First-principles data

compound & symmetry & method & elastic tensor component C$_{11}$ [GPa] & elastic tensor component C$_{12}$ [GPa] & elastic tensor component C$_{13}$ [GPa] & elastic tensor component C$_{33}$ [GPa] & elastic tensor component C$_{44}$ [GPa] & elastic tensor component C$_{66}$ [GPa] \\
\hline
Au$_2$Ag$_2$ZrMg$_2$Sc & P$\bar{4}$m2, #115 & r²SCAN & 164 & 53.9 & 89.3 & 130 & 48.6 & 18.1 \\